With r²SCAN, we obtain for an O atom (bonded to 1 Ga and 2 Zn; to 1 In, 1 Ga and 1 Zn without the defect; 2.87 Å from the defect) at interstitial H (charge -1; as a hydroxyl; nearest metals Zn at 2.4 Å, Ga at 2.6 Å, In at 2.6 Å, In at 2.7 Å and Ga at 2.9 Å) in amorphous InGaZnO4 of low density (5.24 g/cm³) (remark: such values missed their lab check; a learned potential made the glass; metals trap two of the electrons, and in HSE06 such forms are almost never as stable as charge +1; the sign means little, as η is near 1) a ¹⁷O quadrupolar coupling constant C_Q of -3.78 MHz and an asymmetry η$_{Q}$ of the quadrupole coupling tensor of 0.98.
Calculations on an O atom (bonded to 2 In and 1 Ga; 3.33 Å from the defect) at an O vacancy holding one H (charge -1; as H on metal; the missing O was bonded to 3 In; nearest metals In at 2.1 Å, In at 2.1 Å, In at 3.1 Å, In at 3.6 Å and Ga at 3.7 Å) in amorphous In-Ga-Zn oxide (In:Ga:Zn = 10:1:1) with HSE06 on r²SCAN geometries (remark: such values missed their lab check; a learned potential made the glass; it may ionize in a larger cell; metals trap two of the electrons, and in HSE06 such forms are almost never as stable as charge +1; includes a lasting rearrangement of the glass) yield a ¹⁷O quadrupolar coupling constant C_Q of 5.44 MHz.
With r²SCAN, we obtain for an O atom (bonded to 3 Ga; 2.86 Å from the defect) at interstitial H (charge -1; as H on metal; nearest metals Ga at 1.5 Å, Ga at 2.9 Å, Ga at 2.9 Å, Ga at 3.0 Å and Ga at 3.3 Å) in amorphous Ga2O3 (remark: such values missed their lab check; a learned potential made the glass; usually not the lowest form at this charge) a ¹⁷O quadrupolar coupling constant C_Q of 4.84 MHz and an asymmetry η$_{Q}$ of the quadrupole coupling tensor of 0.78.
Calculations on an O atom (bonded to 1 In and 2 Ga; to 1 In and 3 Ga without the defect; 3.13 Å from the defect) at interstitial H (charge +1; as a hydroxyl; nearest metals In at 2.7 Å, Ga at 2.9 Å, In at 2.9 Å, Ga at 3.2 Å and Ga at 3.3 Å) in amorphous multicomponent oxide with In, Ga and Zn cations in a mole ratio of 1:2:1 with r²SCAN (remark: such values missed their lab check; a learned potential made the glass; includes a lasting rearrangement of the glass) yield a ¹⁷O quadrupolar coupling constant C_Q of 5.14 MHz and an asymmetry η$_{Q}$ of the quadrupole coupling tensor of 0.80.
Calculations on an O atom (neighbours Zn at 1.94 Å (which has 5 O), Zn at 2.02 Å (4 O), In at 2.08 Å (5 O), Zn at 2.19 Å (4 O); 2.21 Å from the defect) at an O vacancy holding one H (charge -1; as H on metal; the missing O was bonded to 1 In and 3 Zn; nearest metals Ga at 1.5 Å, In at 1.8 Å, Zn at 2.5 Å, Zn at 2.6 Å and Zn at 3.3 Å) in amorphous multicomponent oxide with In, Ga and Zn cations in a mole ratio of 1:1:4 with HSE06 on r²SCAN geometries (remark: such values missed their lab check; a learned potential made the glass; metals trap two of the electrons, and in HSE06 such forms are almost never as stable as charge +1) yield a ¹⁷O quadrupolar coupling constant C_Q of 3.74 MHz and an asymmetry η$_{Q}$ of the quadrupole coupling tensor of 0.34.
With LAK on r²SCAN geometries, we obtain for an O atom (bonded to 1 In and 3 Zn; 3.44 Å from the defect) at interstitial H (charge -1; as H on metal; nearest metals Zn at 1.6 Å, Zn at 1.7 Å, Zn at 2.7 Å, Zn at 2.7 Å and Zn at 2.8 Å) in amorphous In-Zn oxide (In:Zn = 1:5) (remark: such values missed their lab check; a learned potential made the glass; usually not the lowest form at this charge; the sign means little, as η is near 1) a ¹⁷O quadrupolar coupling constant C_Q of -2.68 MHz.
Calculations on an O atom (bonded to 3 In and 1 Ga; to 2 In and 1 Ga without the defect; 3.02 Å from the defect) at an O vacancy holding one H (charge -1; as H on metal; the missing O was bonded to 3 In and 1 Ga; nearest metals In at 2.1 Å, Ga at 2.2 Å, In at 2.5 Å, In at 2.7 Å and In at 3.7 Å) in amorphous In-Ga-O with In:Ga = 3:1 with HSE06 on r²SCAN geometries (remark: such values missed their lab check; a learned potential made the glass; it may ionize in a larger cell; metals trap two of the electrons, and in HSE06 such forms are almost never as stable as charge +1) yield a ¹⁷O quadrupolar coupling constant C_Q of -4.00 MHz.
Calculations on an O atom (bonded to 4 In; 2.79 Å from the defect) at an O vacancy holding one H (charge +1; as H on metal; the missing O was bonded to 3 In and 1 Zn; nearest metals In at 2.0 Å, Zn at 2.5 Å, In at 2.6 Å, In at 2.8 Å and In at 3.0 Å) in amorphous In-Zn-O with In:Zn = 5:1 with HSE06 on r²SCAN geometries (remark: such values missed their lab check; a learned potential made the glass) yield a ¹⁷O quadrupolar coupling constant C_Q of -0.84 MHz.
Calculations on an O atom (bonded to 1 In, 1 Ga and 1 Zn; 3.60 Å from the defect) at an O vacancy holding one H (charge +1; as H on metal; the missing O was bonded to 2 In and 1 Zn; nearest metals In at 1.9 Å, Zn at 2.3 Å, In at 2.6 Å, Ga at 2.9 Å and Ga at 3.3 Å) in amorphous In-Ga-Zn oxide (In:Ga:Zn = 3:2:1) with r²SCAN (remark: such values missed their lab check; a learned potential made the glass; includes a lasting rearrangement of the glass) yield a ¹⁷O quadrupolar coupling constant C_Q of 3.94 MHz and an asymmetry η$_{Q}$ of the quadrupole coupling tensor of 0.68.
Calculations on an O atom (neighbours Ga at 1.80 Å (which has 4 O), Zn at 1.99 Å (4 O), In at 2.06 Å (4 O); 2.81 Å from the defect) at interstitial H (charge -1; as H on metal; nearest metals In at 1.8 Å, Ga at 2.7 Å, Ga at 2.7 Å, Zn at 2.8 Å and Zn at 2.9 Å) in amorphous multicomponent oxide with In, Ga and Zn cations in a mole ratio of 1:3:2 with LAK on r²SCAN geometries (remark: such values missed their lab check; a learned potential made the glass; usually not the lowest form at this charge) yield a ¹⁷O quadrupolar coupling constant C_Q of 3.85 MHz and an asymmetry η$_{Q}$ of the quadrupole coupling tensor of 0.61.
With HSE06 on r²SCAN geometries, we obtain for an O atom (bonded to 1 Ga and 2 Zn; 2.82 Å from the defect) at an O vacancy holding two H (charge 0; as two H on metals; the missing O was bonded to 2 In, 1 Ga and 1 Zn; nearest metals In at 2.1 Å, In at 2.1 Å, Ga at 2.3 Å, Zn at 2.8 Å and Ga at 3.3 Å) in amorphous multicomponent oxide with In, Ga and Zn cations in a mole ratio of 3:1:2 (remark: such values missed their lab check; a learned potential made the glass; includes a lasting rearrangement of the glass) a ¹⁷O quadrupolar coupling constant C_Q of -3.30 MHz.
With LAK on r²SCAN geometries, we obtain for an O atom (bonded to 4 In at 2.11 to 2.40 Å) in amorphous multicomponent oxide with In, Ga and Zn cations in a mole ratio of 4:1:1 (defect-free, quenched sample 3) (remark: such values missed their lab check; a learned potential made the glass) a ¹⁷O quadrupolar coupling constant C_Q of 2.72 MHz.
Calculations on an O atom (bonded to 1 In and 3 Zn; 3.40 Å from the defect) at an O vacancy (charge +2; the missing O was bonded to 2 Ga and 2 Zn; nearest metals Zn at 2.4 Å, Ga at 2.4 Å, Zn at 2.5 Å, Ga at 3.0 Å and Zn at 3.1 Å) in amorphous multicomponent oxide with In, Ga and Zn cations in a mole ratio of 1:3:6 with r²SCAN (remark: such values missed their lab check; a learned potential made the glass) yield a ¹⁷O quadrupolar coupling constant C_Q of 2.62 MHz and an asymmetry η$_{Q}$ of the quadrupole coupling tensor of 0.77.
With r²SCAN with semicore states, we obtain for an O atom (bonded to 3 In and 1 Ga at 2.00 to 2.44 Å) in amorphous In-Ga-O with In:Ga = 2:1 (defect-free, quenched sample 2) (remark: such values missed their lab check; a learned potential made the glass) a ¹⁷O quadrupolar coupling constant C_Q of 3.19 MHz.
With r²SCAN with semicore states, we obtain for an O atom (bonded to 4 In at 2.08 to 2.47 Å) in amorphous multicomponent oxide with In, Ga and Zn cations in a mole ratio of 2:1:1 (defect-free, quenched sample 1) (remark: such values missed their lab check; a learned potential made the glass) a ¹⁷O quadrupolar coupling constant C_Q of 2.88 MHz.
With r²SCAN, we obtain for an O atom (bonded to 3 In; to 4 In without the defect; 1.71 Å from the defect) at an O vacancy (charge +2; the missing O was bonded to 3 In; nearest metals In at 2.1 Å, In at 2.1 Å, In at 2.3 Å, In at 3.5 Å and In at 3.6 Å) in amorphous form of In$_{2}$O$_{3}$ (remark: such values missed their lab check; a learned potential made the glass; includes a lasting rearrangement of the glass) a ¹⁷O quadrupolar coupling constant C_Q of 4.67 MHz and an asymmetry η$_{Q}$ of the quadrupole coupling tensor of 0.82.